Al3In2PdY3 (P-62m), (10-10) slab, film thickness 18.5 Å
functional: r2SCAN
density of states N(E) averaged over approximately EF ± 0.2 eV: 0.474 states/eV per atom

AgSrGe3 (I4mm), (100) slab, film thickness 9.1 Å
functional: PET-OMat-S (machine-learned potential)
γ_surf: 0.49 J/m²